Q: What does r2SCAN give for KEu(CO3)2 (C2/c)?
A: The saturation magnetisation μ_0M_s is 0.52 T.

Q: What does r²SCAN+U give for Ag7NiF12 (R-3)?
A: The saturation magnetisation μ_0M_s is 0.14 T and the spin polarization P at the Fermi energy is -96 %.

Q: What does r2SCAN give for VCo4Ni2 (P1)?
A: The saturation magnetisation μ_0M_s is 0.90 T and the spin polarization P at the Fermi energy is -53 %.

Q: What does r2SCAN give for K3AcPu2O9 (P3m1)?
A: The saturation magnetisation μ_0M_s is 0.091 T.